Calculated properties

At the PBEsol level, K4NbSb3O12 (R-3m) (compare: mixture) shows a volume in PBEsol of 14.59 Å³ per atom and a formation energy in PBEsol of -1.875 eV per atom.
According to r²SCAN, CaNi (Cmcm) has a density of 3.75 g/cm³, a cohesive energy of 3.44 eV/atom and a states at Fermi level of 0.499 per eV per atom.
According to r²SCAN+rVV10, mercury(II) metavanadate (C2/m) has a computed least direct gap of 2.25 eV.
At the r²SCAN level, elpasolite Rb2KCuF6 shows a largest atomic moment of 1.22 μB, a magnetisation of 0.00 T and a lead of parallel spins over the best other order of -2 meV per magnetic atom.